We ran HSE06 on r²SCAN geometries on an In atom (bonded to 5 O; 3.28 Å from the defect) at an O vacancy holding two H (charge +2; as one H on metal and a hydroxyl; the missing O was bonded to 3 In and 1 Zn; nearest metals In at 2.1 Å, In at 2.1 Å, In at 2.6 Å, Zn at 2.7 Å and Ga at 3.2 Å) in InGaZnO$_{4}$ quenched into the amorphous state at 3 K ps⁻¹ (remark: such values missed their lab check, which had only other elements; a learned potential made the glass) and found that its quadrupole coupling constant C_Q of ¹¹⁵In is -137 MHz.